Calculated properties

r2SCAN meta-GGA predicts that Sc3MnPd12 (P4/mmm) has a Sc 3d projected DOS at the Fermi level (states/eV per Sc atom) of 0.44, a Mn 3d projected DOS at the Fermi level (states/eV per Mn atom) of 0.30 and a Pd 4d projected DOS at the Fermi level (states/eV per Pd atom) of 0.60.